Formula  Symmetry  Case  Functional  Remark  Result  expt.
ZrCoNi$_5$Si$_6$  Cmm2, #35  -  DFT (PBEsol)  -  enthalpy of formation -0.67 eV atom⁻¹  -
Nb4WSi3  I4/mcm  (101) surface, 11.2 Å film  optB88-vdW  doubtful: it includes the strain energy of another functional's geometry  surface energy γ 2.39 J/m²  -
NaBC  P6$_3$/mmc, #194  (11$\bar{2}$0) facet, 4.2 Å slab  r2SCAN meta-GGA  -  conduction band minimum below the vacuum level 2.49 eV  -
Zn$_5$SSe$_2$Te$_2$  Cm, #8  point defect $\mathrm{V_{Zn}}^{0}$ (next to 1 S and 3 Se), 30-atom supercell, elemental reference states  HSE06 hybrid DFT  doubtful: it includes the strain energy of another functional's geometry  formation energy 3.92 eV  -
Y4ScAu5  P4/mmm  (110) surface, 7.4 Å film  DFT (PBEsol)  -  work function 3.39 eV  -
Ti$_3$CrRu$_4$  P4/mmm, #123  (1 1 0) facet, 6.4 Å slab  DFT (PBEsol)  -  work function 4.67 eV  -
Hf$_2$TiN  Immm, #71  (0 1 0) facet, 10.2 Å slab  HSE12s  -  calculated E$_g$ 0.00 eV  -
La6YS8  I4/mmm  neutral S vacancy (6-fold site), 30-atom cell, from the pure elements  DFT (PBEsol)  -  formation energy 5.00 eV  -
Au$_6$Ag$_5$Sn  -  (010) surface slab, t$_{film}$ ≈ 9 Å, surface ∥ parent {11-20}_hex  HSE12  -  work function 4.29 eV  -
CuGaTe2  P3m1  (11-20) surface, 6.4 Å film  HSE06 hybrid DFT  -  calculated E$_g$^dir 1.439 eV  bulk CuGaTe2 (chalcopyrite, I-42d): band gap 1.23 eV
RbLaSe$_2$  R$\bar{3}$m, #166  (11$\bar{2}$0) facet, 8.8 Å slab  optB88-vdW  -  conduction band minimum below the vacuum level 2.06 eV  -
HfZr$_2$S$_6$  P$\bar{3}$1m, #162  freestanding sheet, 1 ML  DFT-LDA  -  calculated E$_g$^dir 1.568 eV  -
Hf$_3$PTe$_3$  P2$_1$/m, #11  point defect $\mathrm{I_{Te}}$ (4-fold site), on 1 of 12 sublattice sites  r2SCAN meta-GGA  -  substitution energy 0.27 eV  -
WRh  P4/mmm  (110) surface, 11.6 Å film  r2SCAN+rVV10  doubtful: it includes the strain energy of another functional's geometry  surface energy γ 3.66 J/m²  -
NaHf2VF11  C2/m  -  r2SCAN meta-GGA  -  calculated widest DOS gap near the Fermi level E$_F$ 5.401 eV; calculated occupied-unoccupied gap 2.297 eV  -
CsRbTe$_3$  Cmc2$_1$, #36  -  vdW-DF-cx  -  cell volume per atom 41.9 Å3/atom  -
La2RuNi3Si4  P-4m2  -  r2SCAN meta-GGA  -  a-axis lattice constant 4.064 Å; c lattice constant 9.917 Å  -
Zr$_2$Si$_2$TeSe  P4mm, #99  point defect $\mathrm{As_{Si}}$, on 1 of 8 sublattice sites  DFT (PBEsol)  doubtful: it relaxed to a cell whose proportions differ from the given one's by over 8%  near-Fermi-level density of states (DOS, window half-width ≈ 0.4 eV) 0.267 states/eV per atom  -
Y$_9$Al$_3$N$_2$  P$\bar{3}$m1, #164  point defect $\mathrm{Al_{N}}^{0}$, 28-atom supercell, elemental reference states  r2SCAN meta-GGA  -  formation energy 7.59 eV  -
Ta$_2$NbSi$_2$  P4/mbm, #127  (1 0 0) facet, 6.7 Å slab  DFT (PBEsol)  -  near-Fermi-level density of states (DOS, window half-width ≈ 0.2 eV) 0.933 states/eV per atom  -
WMo$_3$S$_3$Te$_5$  Pm, #6  point defect $\mathrm{P_{S}}$ (site 1 of 3), P doping level: 8.33%  DFT-LDA  -  calculated widest DOS gap near the Fermi level E$_F$ 0.504 eV; calculated occupied-unoccupied gap 0.000 eV  -
TaCuGe$_2$  P4/nmm, #129  point defect $\mathrm{B_{i}}^{0}$, 32-atom host supercell  r2SCAN meta-GGA  -  greatest distance moved by any host atom 0.273 Å  -
Ga$_2$TeS  P6$_3$mc, #186  -  PET-OMat-S+D3(BJ) (machine-learned potential)  -  second-order elastic constant C$_{44}$ 7.66 GPa; ν (Hill average) 0.266  -
MnCu3In4  I4/mmm  -  DFT (PBEsol)  -  density 8.940 g/cc; mean NN distance 2.773 Å; a-axis lattice constant 6.249 Å; c lattice constant 6.704 Å; Mn–neighbour distance averaged over the 12 closest atoms 2.890 Å; Cu–neighbour distance averaged over the 12 closest atoms 2.890 Å  -